Simulation summary

1. an adlayer of CN on N-terminated ε-TaN(10-11), 1.12 nm² cell: optB88-vdW//rev-vdW-DF2 (remark: not checked against measurements; at best metastable in rev-vdW-DF2; a forced packing, past saturation; lies above a mixture of thinner and denser layers in rev-vdW-DF2) mean energy of formation per adspecies at a surface density of 11.6 nm⁻², relative to CH4(g), NH3(g) and H2(g) 2.53 eV
2. trinickel silicide (Pm-3m), F bound to the Si vacancy, nearest neighbors of F: 12 Ni: r2SCAN+rVV10 on rescaled r2SCAN geometries (remark: not checked against measurements; it has a very soft mode at the vacancy, so its vibrations are rough) zero-point-corrected vacancy binding energy E_bind of interstitial F (ZPE from r2SCAN, positive when binding is favorable) 3.10 eV
3. As substituting for Si at the Σ7 (321)[-111] symmetric tilt grain boundary in diamond-cubic Si, charge state +1, one solute atom per 1.66 nm²: DD-PBE0 (remark: not checked against measurements; no finite-size charge correction) segregation energy at the preferred site with respect to the substitutional position in bulk Si (negative = exothermic) -0.29 eV
4. wurtzite-type AlN with scandium on 25% of the cation sites, filling adjoining basal planes sequentially, fully relaxed Al36Sc12N48 supercell, single-domain: DFT-r2SCAN stress-form piezoelectric constant (e33) 1.35 C/m², stress-form piezoelectric constant (e31) -0.46 C/m², stress-form piezoelectric constant (e15) -0.42 C/m², e31,eff of a substrate-clamped thin film -0.97 C/m²
5. interstitial hydrogen in amorphous indium gallium zinc oxide (In:Ga:Zn = 5:1:6), q = -1, hydroxyl, d(O–Zn) = 2.04 Å, d(O–Ga) = 2.15 Å, d(O–In) = 2.31 Å, d(H···O) = 2.63 Å to the next O: DFT-r2SCAN (remark: a learned potential made the glass; this method's wavenumbers just missed their lab check) O-H stretching mode frequency (harmonic) 3691 cm^-1, O-H bond length 0.967 Å, Bader charge of the hydrogen atom 0.55 e
6. amorphous oxide with a metal composition of In:Ga:Zn = 2:1:2, In atom (neighbours O at 2.16, 2.16, 2.16 and 2.19 Å; H at 1.96 and 2.18 Å; nearest metal Zn at 3.04 Å; 1.96 Å from the defect) at an O vacancy holding two H (charge +1; as two H on metals; the missing O was bonded to 3 In and 1 Zn; nearest metals In at 2.0 Å, Zn at 2.1 Å, In at 2.3 Å, In at 2.5 Å and Zn at 3.6 Å): DFT-r2SCAN (remark: a learned potential made the glass; the structure isn't a minimum in HSE06; this form is never the stable one in HSE06) local s spin magnetization inside the PAW sphere -0.008 electrons, spin-up minus spin-down p occupancy of the atom's PAW sphere -0.003 electrons, d-orbital spin population in the atom's PAW sphere 0.009 electrons
7. the reaction IrF5* → IrF4* + F* on Al/Ir-terminated IrAl(110): r2SCAN+rVV10//rev-vdW-DF2 (remark: the same calculation in rev-vdW-DF2 missed its lab check) E_a from the adsorbed reactant 0.33 eV
8. the reaction cyclo[C(CHCH3)CCCHCH]* → cyclo[C(CHCH2)CCCHCH]* + H* on Si-terminated NiSi2(111): rev-vdW-DF2 r(C···H) of the scissile bond in the transition structure 1.49 Å, magnitude of the TS imaginary frequency with the slab atoms held fixed 894 cm^-1, net QTAIM charge on the adsorbate in the transition state -1.76 e, zero-point energy contribution to the forward activation barrier -0.18 eV
9. gas-phase dissociative electron attachment e⁻ + PH2(SMe) → PH(SMe) + H⁻: ωB97M-V//ωB97X-D3(BJ) (remark: not checked against measurements) thermodynamic threshold energy at 0 K 2.39 eV
10. amorphous Ga-Zn-O with Ga:Zn = 1:5, Zn atom (bonded to 4 O; 3.86 Å from the defect) at an O vacancy holding one H (charge +1; as H on metal; the missing O was bonded to 1 Ga and 2 Zn; nearest metals Ga at 1.9 Å, Zn at 2.0 Å, Zn at 2.6 Å, Zn at 2.8 Å and Zn at 2.9 Å): DFT-r2SCAN (remark: such values missed their lab check; a learned potential made the glass; includes a lasting rearrangement of the glass) ⁶⁷Zn NMR quadrupolar coupling parameter C_Q -20.5 MHz, asymmetry parameter η of the electric field gradient tensor 0.31
11. O in place of N in the a-Ta2O5 stack between TiN(001) electrodes, with an added 5.2 O/nm², 4.3 Å deep in the electrode from interface 1, site with 6 Ti nearest neighbours, areal density 8.6×10¹³ cm⁻²: LAK (remark: one site in one model; only its sign was checked against measurements) electron injection barrier shift (positive = EWF increase) 0.00 eV
12. post-reaction complex for the gas-phase ligand metathesis SiBr4 + AlH3 → SiHBr3 + AlH2Br, multiplicity = 1: ωB97X-D3(BJ) entropy minus the summed entropies of the isolated reactants, all at 1 bar and 298 K -120.3 J/(mol K), Br–Al bond length (additional bond between the reactants) 2.66 Å, Br-Al MBO (additional reactant–reactant bond) 0.35, net charge of the first reactant fragment from Hirshfeld population analysis 0.04 e
13. pair of neutral Mg and Rb atoms in vacuum, lowest electronic state found, interaction energy divided by the bare nuclear Coulomb repulsion: scalar-relativistic r2SCAN (remark: not checked against measurements) screening function φ(1.1 Å) 0.0116, screening function φ(1.2 Å) 0.00906, screening function φ(1.3 Å) 0.00703, screening function φ(1.4 Å) 0.00544, screening function φ(1.5 Å) 0.00422, screening function φ(1.6 Å) 0.00331
14. gas-phase bond fission of MoH2F4 yielding MoH2F3 + F: B2GP-PLYP-D3(BJ)//ωB97X-D3(BJ) (remark: not checked against measurements) bond cleavage energy at 0 K 3.67 eV
15. SiClF2 adsorbed on C49 TiSi2(021) with Si termination (a < c < b setting): rev-vdW-DF2 q_Bader(ads) -0.34 e, ΔWF on adsorption, 1.36 nm² per adsorbate 0.19 eV, largest harmonic frequency of the adsorbed species 873 cm^-1
16. gas-phase dissociative ionization e⁻ + SeH(vinyl) → SeH + C2H3⁺ + 2 e⁻: B2GP-PLYP-D3(BJ)//ωB97X-D3(BJ) (remark: not checked against measurements) thermodynamic threshold energy at 0 K 11.64 eV